First-principles data

Crystal, Space group, System, Functional, μ(Bi) [μ_B], Defect relaxation volume [Å^3], Nearest Bi–Ti separation [Å], Nearest Bi–Si separation [Å]
Ti5Si3, P63/mcm, point defect Bi_Si, DFT (r2SCAN), 0, 12.7, 2.68, 3.08